Formula, System, Functional, Remark, N_s↑ − N_s↓ in the atom's PAW sphere [electrons]
non-crystalline InGaZnO4 formed by cooling at 3 kelvin per picosecond, "H atom (neighbours Ga at 1.68 Å (which has 3 O), Ga at 1.98 Å (3 O); nearest O at 2.64 and 2.79 Å) at an O vacancy holding one H (charge 0; as H on metal; the missing O was bonded to 1 In and 2 Ga; nearest metals Ga at 1.8 Å, Ga at 2.2 Å, In at 2.4 Å, In at 3.2 Å and In at 3.7 Å)", HSE06 on r²SCAN geometries, a learned potential made the glass; it may ionize in a larger cell; this form is never the stable one in HSE06, 0.002